At the HSE06 at r2SCAN's lattice level, the C-Zn pair (C_O–Zn_Ga) in beta-Ga2O3 (charge +3, at a 4-fold site of Ga and a 3-fold site of O, C1 symmetry, local vibrational mode: the highest of 3, mainly a stretch of O-C) (remark: its lab check passed, but had no case like this) shows a harmonic vibrational wavenumber of 1542 cm⁻¹. At the ωB97M-V/C-PCM//B3LYP-D4 with no outer waters level, the aqueous-phase ligand exchange [Zn(C2O4)(H2O)4] + C2O4²⁻ → [Zn(C2O4)2(H2O)]²⁻ + 3 H2O (ligand, in any protonation state: oxalate) (remark: the same calculation in ωB97M-V/SMD missed its lab check) shows a log10 of the stability constant at 25 °C of 16.6. At the LAK on r2SCAN geometries level, a Ga atom (bonded to 4 O; 2.33 Å from the defect) at interstitial H (charge -1; as a hydroxyl; nearest metals Ga at 2.3 Å, Zn at 2.6 Å, Ga at 2.7 Å, Ga at 3.0 Å and In at 3.6 Å) in InGaZnO4 in a low-density amorphous state at 5.24 g/cm³ (remark: such values missed their lab check; a learned potential made the glass; metals trap two of the electrons, and in HSE06 such forms are almost never as stable as charge +1) shows a NQCC C_Q for Ga-71 of 15.0 MHz. At the RPBE//r2SCAN+rVV10 level, the etch step (*O)2(*S)SiF + HF(g) + H2O(g) → (*O)2SiF2 + *SH + H2O(g) (HF breaking the Si-S back bond, with H2O as the proton's relay; S in place of one of the site's O neighbours) on α-cristobalite SiO2(101) with 4.9 single silanols per nm² (1.63 nm² cell) (remark: r2SCAN+rVV10 missed its lab check on barriers) shows an energy barrier from the adsorbed reactants to the transition state of 1.31 eV, a transition state energy ETS referenced to the free reactants of 0.67 eV, an Ea,rev (from adsorbed products) of 0.11 eV and an overall energy barrier (largest increase from any state to a subsequent one, including desorption) of 1.31 eV. At the HSE06 level, Al substituting for Se in free-standing monolayer 2H-WSe2 (remark: such sites, shapes and spins missed their lab check) shows a shortest Al–W interatomic distance at charge +1 of 3.24 Å, a QB(Al) at q = +1 of 0.58 e, a total spin magnetization for charge state 0 of 3 μ_B, a shortest Al–W interatomic distance at charge 0 of 2.73 Å, a QB(Al) at q = 0 of 0.89 e and a total spin magnetization for charge state -1 of 0.0 μ_B. At the transition-state theory on HSE06-D3(BJ)//r2SCAN+rVV10 level, the reaction N-[C3H7Cl2Si]* + MoCl5 → N-MoCl4* + [C3H7Cl2Si]Cl at a full inhibitor layer of trichloro(propyl)silane (bound by Si(nPr)Cl3 + H* → SiC3H7Cl2* + HCl; 2.6 per nm²) on a-Si3N4 slab terminated by NH2 (4.3 nm⁻²) and NH (4.3 nm⁻²) (in-plane cell area 1.16 nm², pressure of the gas 10 Pa) (remark: not checked against measurements; from a constrained structure, not a true saddle; its edge-sharing tetrahedra may be unusually reactive; its electronic state is in doubt; one patch of a glass that a learned potential made; the slab has a lower form; with estimated vibrations) shows a log10[k(400 °C)/s⁻¹] for the adsorbed precursor state reacting of -15.2. According to PBEsol + defect scattering theory, N in an interstitial position (N_i) in Al3Pt2 in P-3m1, no. 164 (remark: not checked against measurements) has a Tr(Δρ0)/(3c) (c → 0) of 25.6 μΩ cm per at.%. According to HSE06 on r2SCAN geometries, an O atom (neighbours Zn at 1.93 Å (which has 4 O), In at 2.09 Å (5 O), In at 2.13 Å (4 O), Zn at 2.35 Å (5 O); 3.63 Å from the defect) at an O vacancy holding one H (charge 0; as H on metal; the missing O was bonded to 2 In and 1 Zn; nearest metals In at 2.3 Å, Zn at 2.5 Å, Zn at 2.6 Å, In at 2.7 Å and In at 2.8 Å) in amorphous InZnO_x (In/Zn = 1/5) (remark: not checked against measurements; a learned potential made the glass; the structure isn't a minimum in HSE06; this form is never the stable one in HSE06) has a ¹⁷O isotropic hfcc of -43.4 MHz, a ¹⁷O HFC tensor principal value of least magnitude of -33.1 MHz, a ¹⁷O HFC tensor principal value of intermediate magnitude of -33.3 MHz and a ¹⁷O hyperfine principal value (largest in magnitude) of -63.8 MHz. According to RPBE//rev-vdW-DF2, the reaction 3 MoO2Br2(g) → Mo(s) + 2 MoOBr3(g) + 2 O2(g) (remark: this method missed its lab check, putting depositions too far uphill) has an electronic contribution to the reaction energy of 10.24 eV, a reaction Gibbs energy at 200 °C with all gaseous species at partial pressures of 1 bar of 9.33 eV, a reaction Gibbs energy at 300 °C with all gaseous species at partial pressures of 1 bar of 9.15 eV and a reaction Gibbs energy at 400 °C with all gaseous species at partial pressures of 1 bar of 8.97 eV. According to PBE0-D3(BJ), the gas-phase reaction [BMe2(NEtMe)]2 → 2 BMe2(NEtMe) (remark: not checked against measurements) has an enthalpy of dissociation at 298 K of 33.0 kJ mol⁻¹ and a ΔS_rxn at 298 K and 1 bar of 279 J/(mol K). According to LDA, polar orthorhombic ZrO2 whose cation sites are 6.25% Al and 3.12% Ce, with 1.56% of the O sites vacant to compensate (cell relaxed to zero stress, single Zr29Al2CeO63 SQS, lowest-energy polarization inversion path found with no imposed uniformity, 32 f.u.) (remark: not checked against measurements) has a barrier height for polarization switching of 18.5 meV per formula unit. According to r2SCAN+rVV10, an isolated slab with 5 metal-atom layers built from bulk P21/c HfO2 in the (111) orientation (HCl coverage of 1 per 49 Å² on each side) (remark: not checked against measurements) has an average metal–oxygen bond distance for surface O bonded to 4 cations of 2.19 Å, an average Bader charge on surface O atoms bonded to 4 cations of -1.33 e, a mean d(M–OH) for surface OH bonded to 2 cations of 2.12 Å and a mean Bader charge of surface μ_2-OH of -0.68 e. At the binary-encounter-Bethe (BEB) theory on Hartree-Fock orbitals with an ωB97M-V threshold level, gaseous HfCl2(OMe)2 (name: dichlorodimethoxohafnium) (remark: not checked against measurements; Hartree-Fock's electronic state may differ from DFT's) shows a Maxwellian-averaged ionization rate coefficient at an electron temperature of 2 eV of 2.8e-16 m³/s, a Maxwellian-averaged ionization rate coefficient at an electron temperature of 3 eV of 2.7e-15 m³/s, a Maxwellian-averaged ionization rate coefficient at an electron temperature of 5 eV of 2e-14 m³/s and a Maxwellian-averaged ionization rate coefficient at an electron temperature of 10 eV of 1.2e-13 m³/s. According to r2SCAN+rVV10, one NO molecule in a-Si:H (10% H, H12Si108 cell) (site of lowest insertion energy in one supercell, nearest atom of the unperturbed glass 2.33 Å from its center, tightest contact N–H 2.24 Å) (remark: not checked against measurements; a learned potential made the glass; the search can miss sites where the gas takes an electron or reacts; for the intact gas, which may also react with the glass) has a dissolution energy (referenced to the free gas, negative if favorable) of -0.21 eV and a zero-point energy correction to the solution energy of 0.03 eV. According to HSE06-D3(BJ)//r2SCAN+rVV10, the reaction NH3(g) → NH2* + H* (dissociative adsorption) at facing atoms of two dimer rows (bare Si and bare Si) on clean Si(001)-2×1 (2.36 nm² cell) (remark: not checked against measurements) has an adsorption energy E_ads of the reactant (negative = exothermic) of -1.66 eV. At the r2SCAN with semicore states level, an O atom (bonded to 2 In and 1 Ga at 1.93 to 2.27 Å) in In-Ga-Zn oxide (amorphous, 1:4:1 metal atomic ratio) (defect-free quenched configuration #2) (remark: such values missed their lab check; a learned potential made the glass) shows a ¹⁷O QCC (C_Q) of 4.71 MHz.